DFT results

Task: estimate the PBEsol result for Mo3Co3Cu (R3m).
Answer: computed electronic band gap 0.0 eV

Q: What does HISS give for Zr6AlSnC2 (Fm-3m) (in the unit cell of Ti6AlSnC2)?
A: The computed electronic band gap is 0.0 eV.

Q: What does sX-LDA give for AlIn3Br12 (C2)?
A: The computed electronic band gap is 3.5 eV.

Task: estimate the r2SCAN0 result for alpha-oxygen (O) (-4.5% (100) biaxial strain).
Answer: computed electronic band gap 5.5 eV

Q: What does LDA give for Au2HgSnS2Te2 (Fmm2)?
A: The computed electronic band gap is 0.0 eV.

Q: What does PBEsol0 give for La2ScGaO6 (C2/m)?
A: The computed electronic band gap is 6.3 eV.

Q: What does HSE03 give for Ni2CuTi5 (Imm2)?
A: The computed electronic band gap is 0.0 eV.

Task: estimate the TM result for MoAg4 (I4/mmm).
Answer: computed electronic band gap 0.0 eV

Task: estimate the r²SCAN result for a sheet of TiSn3Se8 (+0.75% uniaxial strain in its plane, at right angles to a shortest lattice vector) (remark: doubtful: the gap is so narrow that the bands may be crossed or inverted).
Answer: computed electronic band gap 0.1 eV

Task: estimate the HSE06 result for AgCNSe (Pnnm).
Answer: computed electronic band gap 3.0 eV

Q: What does HSE06 give for ScGe2BiTe5 (P3m1) (-2% biaxial strain in the (0001) plane)?
A: The computed electronic band gap is 0.9 eV.

Q: What does HSE06 give for SnCdSeTe (R3m)?
A: The computed electronic band gap is 0.0 eV.

Q: What does r²SCAN give for La2Ni2Au (Cmmm) (-2.4% (001) biaxial strain, out-of-plane dimension fixed)?
A: The computed electronic band gap is 0.0 eV.

Q: What does evGW0@r2SCAN give for SrAg2SnS3Se (P1)?
A: The computed electronic band gap is 1.1 eV.

Q: What does HSE06 give for Li2ZnTi3O8 (P213) (+1.6% (001) biaxial strain, out-of-plane dimension fixed)?
A: The computed electronic band gap is 4.9 eV.

Q: What does PBE0@PBE give for In2GaAlO6 (Cm) (-0.5% (010) biaxial strain)?
A: The computed electronic band gap is 4.1 eV.

Task: estimate the r²SCAN result for CsLiInBi (R3m).
Answer: computed electronic band gap 0.5 eV

Task: estimate the r²SCAN result for TaNb3AsP3 (Cm) (under 5 GPa).
Answer: computed electronic band gap 0.0 eV

Task: estimate the r²SCAN result for Co3CuAl6 (P3m1).
Answer: computed electronic band gap 0.0 eV

Task: estimate the HSE06 result for Ag2CdSnTe4 (I-42m) (uniaxial strain ε = -2% along [001]).
Answer: computed electronic band gap 0.6 eV

Task: estimate the PBEsol result for Gd2CN2O2 (P-3m1) (+1.6% (0001) biaxial strain).
Answer: computed electronic band gap 2.8 eV

Q: What does r²SCAN give for MoTiCSi (R3m) (under 1.5 GPa)?
A: The computed electronic band gap is 0.0 eV.

Task: estimate the evGW0@PBEsol result for Pb5ZnSe6 (C2/m) (+1% uniaxial strain along [001]).
Answer: computed electronic band gap 0.8 eV

Task: estimate the PBEsol result for TaNi3 (Pmmn) (-1.5% biaxial strain in the (001) plane, other dimensions held).
Answer: computed electronic band gap 0.0 eV

Q: What does HISS give for neptunium dodecaboride (Fm-3m)?
A: The computed electronic band gap is 0.0 eV.

Q: What does vdW-DF2 give for α-krypton(II) fluoride (under 2 GPa)?
A: The computed electronic band gap is 2.2 eV.

Task: estimate the r2SCAN+rVV10 result for LaCoAl6 (P4/mmm).
Answer: computed electronic band gap 0.0 eV

Task: estimate the WC result for Mg2Ge2P3As (Pm).
Answer: computed electronic band gap 0.0 eV

Task: estimate the HSE06+D3 result for C22H8S6 (P-1) (at 1 GPa) (remark: doubtful: the cell isn't fully relaxed).
Answer: computed electronic band gap 1.5 eV

Task: estimate the HSE06+D3(BJ) result for TaNb5C3Se6 (Cm).
Answer: computed electronic band gap 0.0 eV

Task: estimate the AM05 result for CoAg3Au3In5 (P3m1).
Answer: computed electronic band gap 0.0 eV

Task: estimate the HSE06 result for MnGa2SbO8 (Cmmm) (under 15 GPa) (remark: doubtful).
Answer: computed electronic band gap 0.3 eV